Computed values

With PBE0-D3(BJ)//ωB97X-D3(BJ), we obtain for the gas-phase ion-pair formation e⁻ + MoCp(CO)2(NO) → MoCp(CO)(NO)⁻ + CO⁺ + e⁻ (remark: not checked against measurements) an E_th (thermochemical, 0 K) of 14.76 eV.

With rev-vdW-DF2, we obtain for SiH2N(C(CH3)(NCH3))(CH3) adsorbed on Ru/Si-terminated CsCl-type RuSi(110) a net Bader charge of the adsorbate of -0.09 e, an adsorption-induced work function change at a coverage of one adsorbate per 0.97 nm² of -1.73 eV and a harmonic ν_max of the adsorbate of 3096 1/cm.